* reaction Ni(PF3)4(g) + Al(CH3)3(g) → NiAl(s) + 4 PF3(g) + 3/2 C2H6(g): optB88-vdW//rev-vdW-DF2 (remark: this method missed its lab check, putting depositions too far uphill) electronic energy change of the reaction, ΔE -0.17 eV, Gibbs free energy change at 200 °C for gaseous reactants and products each at 1 bar -2.51 eV, Gibbs free energy change at 300 °C for gaseous reactants and products each at 1 bar -2.97 eV, Gibbs free energy change at 400 °C for gaseous reactants and products each at 1 bar -3.41 eV
* Al3Sc (scandium trialuminide) (Pm-3m), randomly distributed C interstitials, 2.9 defects per 100 lattice sites: r2SCAN on PBEsol geometries g(EF), electronic density of states per atom at the Fermi level 0.30 states/(eV atom)
* adsorbate-free Pt(111), C atom (in C8H10O2Ru; bonded to 2 H, C and Ru; one of 2 alike) of the adsorbed product of the step Ru(dmbd)(CO)3 → Ru(dmbd)(CO)2* + CO* (dmbd = 2,3-dimethylbutadiene), adsorbed at a surface density of 0.94 × 10¹⁴ per cm²: r2SCAN on r2SCAN+rVV10 geometries (remark: the program warned about the relaxation's electronic state; the product may have lower forms) ground-state Bader charge of C -0.11 e, Bader charge of C with the core hole (hole charge included) -1.21 e, change in adsorbate Bader electron population from the ground state to the core-hole state (overestimates electron transfer) 0.80
* reaction Si(OH)2(g) + e⁻ → Si(OH)(g) + OH⁺(g) + 2e⁻: CCSD(T)//ωB97X-D3(BJ) (remark: not checked against measurements) Eth (thermochemical, 0 K) 18.30 eV
* cyclo[C(C(C)(CH2))CHCHCCHCH] adsorbate on the (10-11) surface of ruthenium: RPBE//rev-vdW-DF2 (remark: the same calculation in rev-vdW-DF2 missed its lab check) E_f (vs. CH4(g), H2(g)) 10.89 eV
* dissociative electron attachment to gas-phase CH2FCH2 yielding F⁻ and C2H4, parent molecule: 2-fluoroethyl radical: B2GP-PLYP-D3(BJ)//ωB97X-D3(BJ) (remark: not checked against measurements) Eth (thermochemical, 0 K) -1.37 eV
* amorphous InGaZnO4 generated with a cooling rate of 3 K/ps, Ga atom (bonded to 4 O at 1.80 to 1.88 Å), pristine, quenched model 2: r2SCAN with semicore states (remark: such values missed their lab check; a learned potential made the glass) C_Q (e²qQ/h) of ⁷¹Ga -15.6 MHz
* sapphire (aluminum(III) oxide), beryllium-vacancy pair (BeAl–VAl), in the most stable geometry along its diffusion pathway: r2SCAN (remark: the pair may not be bound; a rival form or path lies close; not checked against measurements) lowest of the three principal elastic dipole components, charge -4, Fermi level pinned to the VBM (positive = lattice dilation) -3.6 eV, intermediate principal value of the elastic dipole tensor (positive = expansive) for charge state -4, Fermi level at the VBM 16.4 eV, P_max(q = -4, EF = E_VBM), largest eigenvalue of the elastic dipole tensor (positive = expansion) 21.0 eV
* formation of the CO⁺/FeCl2(CO)3⁻ ion pair in electron collisions with free FeCl2(CO)4 molecules: PBE0-D3(BJ)//ωB97X-D3(BJ) (remark: not checked against measurements) Eth (thermochemical, 0 K) 11.86 eV
* TaN (tantalum(III) nitride) (P-6m2), substrate-free layer, 2.16 nm thick, parallel to the (0001) plane, 15 atomic planes thick, tantalum outermost on each side: PBEsol + non-self-consistent spin-orbit coupling on rescaled r2SCAN geometries (remark: functionals differ widely on its moments) g(EF), electronic density of states per atom at the Fermi level 0.213 states/(eV atom)
* the aqueous cleavage of the In-N bond of In(OH)2(H2O)-NH2 (a cluster model of InN) by OH⁻, 3 further explicit waters, etchant at 1 mol/L, hydrolysis: ωB97M-V/SMD//B3LYP-D4 (remark: this method missed its lab check; includes the metal's uptake of water; the metal may hold too few waters) Gibbs free energy of the reactant complex relative to the separated reactants at 25 °C -24.2 kJ/mol, free energy change from the separate reactants to the In-N bond-breaking transition state at 25 °C 3.8 kJ/mol, G_rel of the product complex (25 °C, reference: infinitely separated reactants) 0.7 kJ/mol
* reaction Ir(hfac)(CO)* → Ir(hfac)* + CO* on Ir(211), hfac: hexafluoroacetylacetonate: harmonic transition-state theory on optB88-vdW//rev-vdW-DF2 (remark: the same calculation in rev-vdW-DF2 missed its lab check on barriers) log10 of the forward rate constant in s⁻¹ at 200 °C 11.5, log10 of the forward rate constant in s⁻¹ at 300 °C 11.9, log10 of the forward rate constant in s⁻¹ at 400 °C 12.2, log10 of the reverse rate coefficient in s⁻¹ per surface site at 300 °C, for unit coverages of the reacting species 8.8